Calculated properties

r2SCAN predicts that the (11-20) surface of Co2Sn3Te3 (R-3) (ending in half a plane of Te over Sn3Te2, from the bulk band edges) has an electron affinity χ of 4.0 eV.

HSE06 predicts that the (100) surface of MgF2 (Pa-3) (ending in F over Mg, from the bulk band edges) has an electron affinity χ of 1.6 eV.

r2SCAN gives a (001) slab of Y(SeO3)F (P21/m, monoclinic) (O termination above Se, from the bulk band edges) an electron affinity χ of 2.5 eV.

r2SCAN+U predicts that the (101) surface of MnF4 (I41/a) (ending in 2 F (out of 3 F) over F, F (out of 3 F) and Mn, from the bulk band edges) has an electron affinity χ of 8.0 eV.

HSE06 predicts that a (110) slab of Nd3TaO7 (C2221, orthorhombic) (O termination above 2 O, from the bulk band edges) (remark: 4f levels left out) has an electron affinity χ of 1.7 eV.

r2SCAN+rVV10 gives a (011) slab of AgGaTeSe (I212121, orthorhombic) (Ag termination above Te, from the bulk band edges) an electron affinity χ of 4.4 eV.

r2SCAN+rVV10 gives a (100) slab of K2Na3SiP3 (Pnma, orthorhombic) (K termination above Na, from the bulk band edges) an electron affinity χ of 1.5 eV.

HSE06 gives a (101) slab of ZnBeO2 (I-42d, tetragonal) (half a plane of O termination above Zn, from the bulk band edges) an electron affinity χ of 2.2 eV.

r2SCAN+U gives a (121) slab of samarium cobaltite (Pnma, orthorhombic) (4 O termination above O, from the bulk band edges) (remark: 4f levels left out) an electron affinity χ of 5.0 eV.

HSE06 predicts that the (10-1) surface of Fe2B2O5 (P-1) (ending in O over Fe, B and 2 O, from the bulk band edges) has an electron affinity χ of 1.7 eV.

r2SCAN predicts that a (010) slab of LiB6C (Amm2, orthorhombic) (Li termination above 2 B, from the bulk band edges) has an electron affinity χ of 3.6 eV.

HSE06 gives a (110) slab of Hf2NiRuSb2 (I-42d, tetragonal) (Hf2NiRuSb2 termination above Hf2NiRuSb2, from the bulk band edges) an electron affinity χ of 3.5 eV.

HSE06 gives a (100) slab of CsSbSe2 (P21/c, monoclinic) (Sb termination above Se, from the bulk band edges) an electron affinity χ of 3.0 eV.

r2SCAN gives a (100) slab of Ca3HfZr2N6 (C2/m, monoclinic) (N termination above CaZr, N, N and CaHf, from the bulk band edges) an electron affinity χ of 2.6 eV.

r2SCAN+rVV10 predicts that a (011) slab of C8H7CoN3O2S2 (P-1, triclinic) (S termination above C, from the bulk band edges) has an electron affinity χ of 4.4 eV.

HSE06 predicts that a (110) slab of C8H16Mn3N6O16 (P-1, triclinic) (half a plane of H termination above half a plane of H and OH, from the bulk band edges) has an electron affinity χ of 2.1 eV.

r2SCAN+rVV10 gives the (211) surface of CsCl-type CsI (Pm-3m) (ending in half a plane of CsI over CsI, from the bulk band edges) an electron affinity χ of 0.9 eV. When CsI (Pm-3m) is measured, the electron affinity is 0.1 eV.

r2SCAN predicts that a (110) slab of CuZn2AlSe4 (I-42m, tetragonal) (CuAlSe2 termination above Zn2Se2, from the bulk band edges) has an electron affinity χ of 3.9 eV.

r2SCAN gives the (010) surface of SrCaLaBiO6 (Pc) (ending in O over O and LaO, from the bulk band edges) an electron affinity χ of 3.4 eV.

HSE06 predicts that a (100) slab of BaAg2SnSe2S2 (C2, monoclinic) (Ag termination above SeS, from the bulk band edges) has an electron affinity χ of 3.9 eV.

HSE06 predicts that a (110) slab of alpha-cobalt dicyanamide (N termination above 2 C, from the bulk band edges) has an electron affinity χ of 3.8 eV.

r2SCAN+U gives a (01-15) slab of barium nickel vanadate (R-3, rhombohedral) (O termination above 2 O, from the bulk band edges) an electron affinity χ of 4.2 eV.

r2SCAN gives the (001) surface of MgP4 (P21/c) (ending in Mg over P, from the bulk band edges) an electron affinity χ of 3.3 eV.

r2SCAN gives a (101) slab of MgZrN2 (I41/amd, tetragonal) (MgN termination above ZrN, from the bulk band edges) an electron affinity χ of 3.2 eV.